At the r²SCAN level, cubic BiPt₂Mg (Fm3̄m) shows a B0 of 127 GPa.
According to r²SCAN, rhombohedral RhFeF₆ (R3̄) has a B0 of 41 GPa.
At the r2SCAN+U level, monoclinic VClF₂ (Cc) shows a B0 of 42 GPa.
According to r²SCAN, orthorhombic AlCuTi (Cmcm) (non-spin-polarized) has a B0 of 139 GPa.
At the r²SCAN level, hexagonal Ru₂B (P6₃/mmc) shows a B0 of 319 GPa.
At the PBE level, hexagonal Ru₂Zr (P6₃/mmc) shows a B0 of 219 GPa.
At the r²SCAN level, NaRh2Sb2 (I4/mmm) shows a B0 of 39 GPa.
At the r²SCAN level, tetragonal Sn₂YbEuLi₄ (P4/mmm) shows a B0 of 37 GPa.
According to r2SCAN+rVV10, rhombohedral uranium nitride chloride (UNCl) (R3̄m) has a B0 of 51 GPa.
According to r²SCAN, tetragonal GaV (P4/mmm) (non-spin-polarized) has a B0 of 164 GPa.
At the r²SCAN level, rhombohedral AlCoLi₂O₄ (R3̄m) shows a B0 of 160 GPa.
According to r²SCAN, MoCr2Co2Be18 (Fd-3m) has a B0 of 146 GPa.
According to r²SCAN, cubic Zr₄C₃N (Pm3̄m) has a B0 of 241 GPa.
According to PBE, orthorhombic silicon mononitride (SiN) (Cmc2₁) has a B0 of 164 GPa.
At the r2SCAN+rVV10 level, SrCaCu2O4 (P4/mmm) shows a B0 of 136 GPa.
According to PBE, B2 ruthenium monosilicide has a B0 of 255 GPa.
At the r²SCAN level, monoclinic yttrium metaborate (YB₃O₆) (P2₁) shows a B0 of 153 GPa.
At the r²SCAN level, tetragonal Fe₂YB₂ (I4/mmm) shows a B0 of 142 GPa.
According to r²SCAN, rhombohedral Pt₃B₂ (R3̄c) has a B0 of 256 GPa.
According to r²SCAN, tetragonal In₂VTi (P4/mmm) (non-spin-polarized) has a B0 of 117 GPa.
At the PBE level, ZrNb2B6 (P6/mmm) shows a B0 of 270 GPa.
According to r2SCAN+U, monoclinic Al₃Co₅O₁₂ (C2/m) has a B0 of 228 GPa.
According to PBE, trigonal PtPdPrB (P3₂12) has a B0 of 126 GPa.
At the r2SCAN+rVV10 level, monoclinic V₂NbNaO₈ (P2₁/m) shows a B0 of 57 GPa.